Computed values

| Compound | Space group | Functional | Result | experiment |
|---|---|---|---|---|
| Fe2 O3 | No. 167 | PBEsol | DOS within ~0.4 eV of EF 0.743 states/eV per atom; spin polarization near the Fermi level -78.74 %; highest spin moment of any atom 0.893 μ_B | ordered moment = 4.9 μB (α, for Fe, 4.2 K) |
| Ag1 Au5 F4 S2 | No. 12 | r2SCAN | DOS within ~0.4 eV of EF 0.171 states/eV per atom; frequency of the highest optical mode at Γ in the computed cell 324.8 1/cm | - |